Computed values

We ran DFT (PBEsol) on polar orthorhombic (Pca21) Hf₀.₅Zr₀.₅O₂ with La on 6.25% of the cation sites and W on 3.12% of the cation sites (σ = 0, one Zr₁₅Hf₁₄La₂WO₆₄ SQS supercell, coherent polarization reversal with polar/spacer layer exchange) (remark: not checked against measurements) and found that its ferroelectric switching barrier is 35.6 meV per formula unit, its energy difference between the reversed and initial states at fixed dopant positions is 1.9 meV per formula unit and its P_s = ΔP/2 along the c axis is 51.9 μC/cm².

When interstitial H in amorphous In-Sn oxide (In:Sn = 1:1) (Fermi level at the conduction band minimum, against ½H2) is calculated with HSE06 (relaxed in HSE06) (remark: a learned potential made the glass; not checked against measurements; some of its traps are shallow in r2SCAN, and may ionise in a larger cell), the σ(E_f) over sites, q = -1 is 0.36 eV.